Calculated properties

Q: What does r2SCAN give for cubic Zr₆AuGa in Pm3̄, no. 200?
A: The resistivity at 300 K is 54.7 μΩ cm.